| Compound | Symmetry | Case | Method | Workfunction [eV] |
|---|---|---|---|---|
| AuAl(001) | P4/nmm, tetragonal | 15.8 Å film | DFT-PBEsol | 4.3 |
| BaNiGa2(001) | Cmcm, orthorhombic | 7.1 Å film | DFT-HSE06 | 3.3 |